Compound, Space group, Case, Functional, Remark, Result, experiment
monoclinic Sr3Ca3CoCu2Al3, "Cm, No. 8", -, r2SCAN meta-GGA, -, density 2.904 g/cc; average distance from each atom to its closest neighbor 2.798 Å; a-axis length 7.380 Å; length of lattice vector b 12.81 Å; lattice parameter c 8.249 Å; angle β between the conventional lattice vectors a and c 107.6 deg, -
Sc2AsPS8, P1, -, r2SCAN+D3(BJ), -, density 2.811 g/cc; average distance from each atom to its closest neighbor 2.174 Å; a-axis length 6.290 Å; length of lattice vector b 6.508 Å; lattice parameter c 6.649 Å; mean interatomic distance between phosphorus and its 4 nearest neighbouring atoms 2.046 Å, -
tetragonal In2BiSb, "P-4m2, No. 115", -, r2SCAN meta-GGA, -, density 6.313 g/cc; average distance from each atom to its closest neighbor 2.869 Å; mean interatomic distance between antimony and its 4 nearest neighbouring atoms 2.857 Å; mean interatomic distance between bismuth and its 4 nearest neighbouring atoms 2.908 Å, -
orthorhombic Rb2Li2HfSe4, "C222, No. 21", -, r2SCAN meta-GGA, -, density 4.172 g/cc; average distance from each atom to its closest neighbor 2.784 Å; a-axis length 6.266 Å; length of lattice vector b 13.82 Å; lattice parameter c 6.242 Å; mean interatomic distance between rubidium and its 16 nearest neighbouring atoms 3.954 Å, -
orthorhombic MoAl, "Pmma, No. 51", -, r2SCAN meta-GGA, -, density 6.734 g/cc; average distance from each atom to its closest neighbor 2.698 Å; a-axis length 4.533 Å; length of lattice vector b 2.717 Å; lattice parameter c 4.922 Å; average distance from the Al site to its 12 nearest neighbors 2.782 Å, -
cubic Al3Pt, "Pm-3m, No. 221", -, r2SCAN meta-GGA, -, density 7.732 g/cc; average distance from each atom to its closest neighbor 2.757 Å; a-axis length 3.899 Å; average distance from the Al site to its 12 nearest neighbors 2.757 Å, -
trigonal Pb2SrS3, "P-3m1, No. 164", -, r2SCAN meta-GGA, -, density 6.109 g/cc; average distance from each atom to its closest neighbor 2.998 Å; a-axis length 4.247 Å; lattice parameter c 10.41 Å; average distance from the Pb site to its 6 nearest neighbors 3.006 Å, -
Nb2MoAu, Fm-3m, -, r2SCAN meta-GGA, -, density 11.49 g/cc; average distance from each atom to its closest neighbor 2.822 Å; a-axis length 6.516 Å; average distance from the Nb site to its 8 nearest neighbors 2.822 Å, -
cubic Ga4P3Bi, "P-43m, No. 215", -, r2SCAN meta-GGA, -, density 5.297 g/cc; average distance from each atom to its closest neighbor 2.433 Å; a-axis length 5.668 Å; average distance from the Bi site to its 4 nearest neighbors 2.604 Å, -
TaW3Ru2, Cmmm, -, r2SCAN meta-GGA, -, density 16.70 g/cc; average distance from each atom to its closest neighbor 2.663 Å; a-axis length 3.188 Å; length of lattice vector b 4.517 Å; lattice parameter c 12.90 Å; average distance from the Ru site to its 14 nearest neighbors 2.888 Å, -
rhombohedral RhSc3S6, "R-3, No. 148", -, r2SCAN meta-GGA, -, density 3.609 g/cc; average distance from each atom to its closest neighbor 2.456 Å; a-axis length 6.383 Å; lattice parameter c 16.83 Å; mean interatomic distance between scandium and its 6 nearest neighbouring atoms 2.575 Å, -
orthorhombic AgAuO2, "Pmmm, No. 47", -, DFT (PBEsol), -, density 9.461 g/cc; average distance from each atom to its closest neighbor 2.087 Å; a-axis length 3.071 Å; length of lattice vector b 3.426 Å; lattice parameter c 5.619 Å; average distance from the Au site to its 4 nearest neighbors 2.027 Å, -
tetragonal TiRh2In, "P4/mmm, No. 123", -, r2SCAN meta-GGA, -, density 9.793 g/cc; average distance from each atom to its closest neighbor 2.700 Å; a-axis length 3.193 Å; lattice parameter c 6.129 Å; average distance from the In site to its 14 nearest neighbors 2.945 Å, -
tetragonal Ca2BeN2, "I4/mmm, No. 139", -, r2SCAN meta-GGA, -, density 2.693 g/cc; average distance from each atom to its closest neighbor 1.891 Å; a-axis length 3.544 Å; lattice parameter c 11.50 Å; average distance from the Ca site to its 5 nearest neighbors 2.501 Å, -
triclinic BaBTe3, "P1, No. 1", -, DFT (PBEsol), -, density 5.160 g/cc; average distance from each atom to its closest neighbor 2.467 Å; a-axis length 4.732 Å; length of lattice vector b 7.555 Å; lattice parameter c 10.36 Å; average distance from the Te site to the atoms in its nearest-neighbour shell 2.246 Å, -
orthorhombic Mg4MnSe2Te3, "Imm2, No. 44", -, r2SCAN meta-GGA, not the ground state, density 3.801 g/cc; average distance from each atom to its closest neighbor 2.680 Å; a-axis length 4.427 Å; length of lattice vector b 4.427 Å; lattice parameter c 30.89 Å; average distance from the Mg site to its 4 nearest neighbors 2.692 Å, -
hexagonal Ba3Y, "P-6m2, No. 187", -, DFT (PBEsol), -, density 4.447 g/cc; average distance from each atom to its closest neighbor 3.868 Å; a-axis length 4.044 Å; lattice parameter c 13.21 Å; average distance from the Y site to its 12 nearest neighbors 3.927 Å, -
tetragonal Hf2MoCu, "P4/mmm, No. 123", -, r2SCAN meta-GGA, -, density 12.23 g/cc; average distance from each atom to its closest neighbor 2.830 Å; a-axis length 3.328 Å; lattice parameter c 6.334 Å; average distance from the Cu site to its 14 nearest neighbors 3.032 Å, -
tetragonal Li4Cu, "I4/mmm, No. 139", -, r2SCAN meta-GGA, -, density 1.795 g/cc; average distance from each atom to its closest neighbor 2.693 Å; a-axis length 2.844 Å; lattice parameter c 20.89 Å; average distance from the Li site to its 12 nearest neighbors 2.942 Å, -
Mg2PbSiSb4, I-4, -, r2SCAN meta-GGA, -, density 4.816 g/cc; average distance from each atom to its closest neighbor 2.688 Å; a-axis length 6.491 Å; lattice parameter c 12.62 Å; average distance from the Sb site to its 4 nearest neighbors 2.790 Å, -
hexagonal V4AuC2P, "P-6m2, No. 187", -, r2SCAN meta-GGA, -, density 8.064 g/cc; average distance from each atom to its closest neighbor 2.170 Å; a-axis length 3.008 Å; lattice parameter c 11.98 Å; average distance from the V site to its 3 nearest neighbors 2.039 Å, -
orthorhombic AuInSn, "Ima2, No. 46", -, r2SCAN meta-GGA, -, density 10.42 g/cc; average distance from each atom to its closest neighbor 2.957 Å; a-axis length 5.977 Å; length of lattice vector b 6.781 Å; lattice parameter c 6.769 Å; average distance from the Au site to its 10 nearest neighbors 2.966 Å, -
rhombohedral LaBiRuAlO6, "R3, No. 146", -, r2SCAN meta-GGA, -, density 8.121 g/cc; average distance from each atom to its closest neighbor 2.018 Å; a-axis length 5.589 Å; lattice parameter c 12.97 Å; mean interatomic distance between lanthanum and its 9 nearest neighbouring atoms 2.630 Å; mean interatomic distance between bismuth and its 9 nearest neighbouring atoms 2.615 Å, -
rocksalt InSe, "Fm-3m, No. 225", +2% uniaxial strain parallel to [001], r2SCAN meta-GGA, -, density 6.363 g/cc; average distance from each atom to its closest neighbor 2.908 Å; minimum first-shell distance around In 2.908 Å; longest In–X distance (X = first-shell neighbor) 2.990 Å; mean strain normal to the load axis -0.798 %, unstrained InSe (phase not stated): density = 5.55 g/cm³
hexagonal YCO3F, "P-62m, No. 189", -, r2SCAN meta-GGA, -, density 4.297 g/cc; average distance from each atom to its closest neighbor 1.604 Å; a-axis length 6.874 Å; lattice parameter c 4.757 Å; mean interatomic distance between yttrium and its 11 nearest neighbouring atoms 2.500 Å, -
tetragonal InTlS2, "I4/mcm, No. 140", -, DFT (PBEsol), -, density 6.317 g/cc; average distance from each atom to its closest neighbor 2.641 Å; a-axis length 7.859 Å; lattice parameter c 6.526 Å; average distance from the Tl site to its 4 nearest neighbors 2.556 Å, -
triclinic NaICl, "P1, No. 1", -, DFT (PBEsol), -, density 3.231 g/cc; average distance from each atom to its closest neighbor 2.730 Å; a-axis length 4.135 Å; length of lattice vector b 4.212 Å; lattice parameter c 11.00 Å; average distance from the Na site to the atoms in its nearest-neighbour shell 3.123 Å, -
tetragonal TaCuAl4, "P4/mmm, No. 123", -, r2SCAN meta-GGA, -, density 5.480 g/cc; average distance from each atom to its closest neighbor 2.524 Å; a-axis length 3.969 Å; lattice parameter c 6.778 Å; average distance from the Ta site to its 8 nearest neighbors 2.750 Å, -
Ir3Pd, R-3m, -, DFT (PBEsol), -, density 20.02 g/cc; average distance from each atom to its closest neighbor 2.691 Å; a-axis length 2.718 Å; lattice parameter c 26.57 Å; average distance from the Pd site to its 12 nearest neighbors 2.732 Å, -
rhombohedral Lu2SnSe, "R-3m, No. 166", -, DFT (PBEsol), -, density 9.319 g/cc; average distance from each atom to its closest neighbor 2.881 Å; a-axis length 4.062 Å; lattice parameter c 20.49 Å; average distance from the Lu site to its 6 nearest neighbors 2.901 Å, -
tetragonal BaLaCa2Pt, "P4/mmm, No. 123", -, DFT (PBEsol), -, density 4.906 g/cc; average distance from each atom to its closest neighbor 3.075 Å; a-axis length 5.788 Å; lattice parameter c 5.571 Å; average distance from the La site to its 2 nearest neighbors 2.785 Å, -
BeZn4SeTe4, Imm2, -, r2SCAN meta-GGA, -, density 5.457 g/cc; average distance from each atom to its closest neighbor 2.546 Å; a-axis length 4.200 Å; length of lattice vector b 4.200 Å; lattice parameter c 29.66 Å; average distance from the Be site to its 4 nearest neighbors 2.493 Å, -